Calculated properties

r²SCAN gives substitutional Cl–V_Ir pair diffusion along the Σ3 (111)[11̄0] symmetric tilt grain boundary in CsCl-type IrAl (remark: not checked against measurements) a segregation energy from the same defect in bulk IrAl (negative if bound) of -2.84 eV.